Simulation summary

Within DD-r²SCAN, P on N's site next to a vacancy of N in wurtzite GaN in P63mc (net spin 1 μB at charge 0 and 0 μB at charge -1) is found to have an acceptor level (0/-1) above E$_v$ of 3.12 eV and an acceptor level (0/-1) below E$_c$ of 0.57 eV.
Within HISS, a pair made of substitutional C and a Cl interstitial in elemental silicon (net magnetization 1 μB (q = 0), 0 μB (q = -1), metastable geometry for q = -1) (remark: one charge would lose its carrier to a band; this method missed its lab check) is found to have an acceptor level (0/-1) above E$_v$ of 1.52 eV and an acceptor level (0/-1) below E$_c$ of -0.10 eV.
Zr-site Mn in monoclinic zirconium oxide (overall spin moment 4 μB when the defect charge is -1, 5 μB when it is -2) was studied in DD-r²SCAN, where its double acceptor level (-1/-2) above E$_v$ equals 3.03 eV and its double acceptor level (-1/-2) below E$_c$ equals 2.98 eV.
An As interstitial in rhombohedral molybdenum(IV) sulfide was studied in G0W0 from r²SCAN + r²SCAN+rVV10 relaxation energies (remark: a lower state may be missing; a charge may not be stable; an unsure finite-size correction; not converged with the cell's size; not checked against measurements), where its triple donor level (+3/+2) above E$_v$ equals 0.05 eV.
A pair made of O-site Cl and the Al vacancy in alpha-aluminium oxide (minimum-energy configuration at every charge state) was studied in r²SCAN (remark: the spin is unsure; not checked against measurements), where its acceptor level (0/-1) above E$_v$ equals 0.67 eV, its d(E$_T$ − E$_V$)/dp, 0/-1 level equals 4 meV/GPa and its pressure dependence of the (0/-1) level depth below E$_C$, d(E$_C$ − E$_T$)/dP equals 46 meV/GPa.
Ga-site Rh in CuAu-I ordered InGaAs$_2$ (overall spin moment 1 μB when the defect charge is +1, 2 μB when it is 0) was studied in r²SCAN (remark: the spin is unsure; this method missed its lab check), where its donor level (+1/0) above E$_v$ equals 0.20 eV and its donor level (+1/0) below E$_c$ equals 0.10 eV.
Within r²SCAN+rVV10 on r²SCAN geometries, an extra In atom in amorphous Ta3N5 (mean over cells' lowest sites) (remark: not checked against measurements; a learned potential made the glass; charge or spin leaves the guest in some cells; a charge between them is left out, as it didn't stay on the guest) is found to have a transition level (+3/+1) above E$_v$ of 1.32 eV.
Interstitial Ar in zinc-blende ZnS in F-43m was studied in HSE06 (remark: the carriers may be the host's own; a lower state may be missing; the host's gap may be too narrow; this method missed its lab check), where its transition level (+2/0) above E$_v$ equals 1.15 eV and its transition level (+2/0) below E$_c$ equals 2.23 eV.
Within r²SCAN with HSE06 band edges, interstitial Pd in alpha-quartz GeO2 in P3121 (remark: a lower state may be missing; less sure for a partly filled d or f shell; a charge may not be stable; the host's gap may be too narrow) is found to have an acceptor level (0/-1) above E$_v$ of 5.04 eV, an acceptor level (0/-1) below E$_c$ of 0.45 eV, a double acceptor level (-1/-2) above E$_v$ of 5.24 eV and a double acceptor level (-1/-2) below E$_c$ of 0.24 eV.
Within DD-RSH-CAM, Al-site Pb in GaAl$_7$N$_8$ in Cm (alloy with ordered site occupancy, 2a crystallographic site with 4 adjacent nitrogen atoms, 1.90 Å away on average) (remark: spin-orbit coupling matters here, and is left out; a charge may not be stable; this method missed its lab check) is found to have a donor level (+1/0) above E$_v$ of 4.01 eV, a donor level (+1/0) below E$_c$ of 1.98 eV, an acceptor level (0/-1) above E$_v$ of 4.20 eV and an acceptor level (0/-1) below E$_c$ of 1.79 eV.
Within HSE06, a pair made of Zn-site Li and Se-site N in zinc(II) selenide (minimum-energy configuration at every charge state) (remark: the pair may not be bound; not checked against measurements) is found to have a double acceptor level (-1/-2) above E$_v$ of 1.04 eV, a d(E$_T$ − E$_V$)/dp, -1/-2 level of -41 meV/GPa and a pressure dependence of the (-1/-2) level depth below E$_C$, d(E$_C$ − E$_T$)/dP of 113 meV/GPa.
an adatom of B on free-standing monolayer 2H-MoTe2 was studied in r²SCAN+rVV10 with spin–orbit coupling (remark: the same atoms are lower as another defect; such values missed their lab check), where its donor level (+1/0) above E$_v$ equals 0.46 eV, its donor level (+1/0) below E$_c$ equals 0.57 eV, its ε(+1/0) vs. vacuum equals -4.48 eV, its acceptor level (0/-1) above E$_v$ equals 1.12 eV, its acceptor level (0/-1) below E$_c$ equals -0.08 eV and its ε(0/-1) vs. vacuum equals -3.83 eV.